First-principles data

DFT (r2SCAN) gives the (20-21) surface of Hf2SiC [P63/mmc] a surface energy of 2.07 J/m2. DFT (r2SCAN) predicts that the ZnY4Si3 (001) surface [Pmm2] has a surface energy of 1.00 J/m2. DFT (r2SCAN) predicts that the (001) surface of TiW2Re [Immm] has a surface energy of 3.25 J/m2. DFT (PBEsol) predicts that the Nb5Te4 (100) surface [I4/m] has a surface energy of 0.57 J/m2. DFT (r2SCAN) predicts that the BiCu4P10 (0001) surface [R3m] has a surface energy of 0.70 J/m2. DFT (r2SCAN) gives the GaInZn3O6 (10-11) surface [R3m] a surface energy of 1.12 J/m2. DFT (r2SCAN) predicts that the chalcopyrite copper indium diselenide (101) surface [I-42d] has a surface energy of 0.44 J/m2. DFT (r2SCAN) predicts that the AlCuZr4 (112) surface [I422] has a surface energy of 1.80 J/m2. DFT (r2SCAN) predicts that the Al16Os7Hf6 (210) surface [Fm-3m] has a surface energy of 2.14 J/m2. DFT (r2SCAN) gives the TaThLa5O12 (20-1) surface [P1] a surface energy of 0.82 J/m2. r2SCAN+rVV10 predicts that the SbTe16Se7O56 (22-1) surface [Cm] has a surface energy of 0.45 J/m2. DFT (r2SCAN) predicts that the GaAuTe (100) surface [P21/c] has a surface energy of 0.42 J/m2.